First-principles data

Compound  System  Functional  Remark  Result
wurtzite AlN with Li on 4.17% of the cation sites and V on 4.17% of the cation sites  stress-free, one quasi-random Al44Li2V2N48 cell, single domain  r2SCAN+rVV10  this method missed its lab check  piezoelectric modulus d33 6.3 pm/V; piezoelectric modulus d31 -2.4 pm/V; piezoelectric modulus d15 -2.3 pm/V; piezoelectric strain coefficient d33,f of a laterally clamped film, along c 4.76 pm/V
orthorhombic Pca2₁ Hf0.75Zr0.25O2  zero stress, single Hf24Zr8O64 SQS, single domain, axis 1 ∥ long axis, axis 3 ∥ P (fluorite reference)  GGA-PBEsol  not checked against measurements  piezoelectric modulus d33 -2.1 pm/V; piezoelectric modulus d31 -2.5 pm/V; piezoelectric modulus d32 -2.1 pm/V; piezoelectric modulus d15 -2.6 pm/V; piezoelectric modulus d24 7.9 pm/V; piezoelectric strain coefficient d33,f of a laterally clamped film, along c -3.61 pm/V